Computed values

* Ruddlesden–Popper K<sub>2</sub>La<sub>2</sub>Ti<sub>3</sub>O<sub>10</sub>, +1.6% (110) biaxial strain: DFT-PBE E(ε) − E(0) 3.767 meV/atom, average in-plane stress (tensile positive) 2.916 GPa
* ordered Ge<sub>0.25</sub>Sn<sub>0.75</sub>O (space group P4mm): rVV10 E<sub>form</sub> -1.4 eV/atom
* ordered Hg<sub>0.5</sub>Zn<sub>0.5</sub>S<sub>0.5</sub>Te<sub>0.5</sub> (space group R3m): Stillinger-Weber (force field) volume per atom 26 Å^3/atom
* TlAlP<sub>2</sub> (space group R3m): PBE+D4 volume per atom 24 Å^3/atom
* ordered Na<sub>0.75</sub>Li<sub>0.25</sub>S (space group P3m1), +1% (0001) biaxial strain: PET-OMat-S (machine-learned potential) volume per atom 22 Å^3/atom
* rutile SnO2 (space group P42/mnm), +3.6% biaxial strain in the (001) plane: rigid-ion Morse (force field) E(ε) − E(0) 36.54 meV/atom, average in-plane stress (tensile positive) 12.79 GPa
* GeHf<sub>3</sub>O<sub>8</sub> (space group Cmmm): DFT-PBEsol volume per atom 12 Å^3/atom
* Li<sub>7</sub>Mn<sub>4</sub>RhO<sub>12</sub> (space group C2): DFT-r2SCAN volume per atom 9 Å^3/atom
* TiHf<sub>2</sub>SiO<sub>8</sub> (space group Pm): WC E<sub>form</sub> -3.3 eV/atom
* RuIrAgCu (space group P3m1): MACE-MPA-0 (machine-learned potential) (remark: without LO-TO splitting) ω<sub>max</sub>(Γ) 196 cm-1
* CoMnAs<sub>2</sub> (space group Pmn2<sub>1</sub>), external pressure of 8 GPa: DFT-PBE length of lattice vector a 3.361 angstrom, unit cell dimension b 5.321 angstrom, c 5.873 angstrom, crystallographic density D<sub>x</sub> 8.339 g/cm^3, average distance from each atom to its closest neighbor 2.313 angstrom, minimum first-shell distance around Co 2.319 angstrom
* Hf<sub>4</sub>PtMg (space group C2/m): DFT-PBEsol E<sub>form</sub> -0.3 eV/atom